r2SCAN meta-GGA predicts that Ca2YRe2Co2Si4 in No. 119 has a net magnetic moment of 0.0 μB per atom.

HSE06+D3 gives GaSn3I5BrCl3 in No. 147 a net magnetic moment of 0.0 μB per atom.

r2SCAN meta-GGA predicts that Zn2ScTi2TaO10 in No. 57 has a net magnetic moment of 0.0 μB per atom.

r2SCAN+rVV10 predicts that RhTl in No. 191 has a net magnetic moment of 0.0 μB per atom.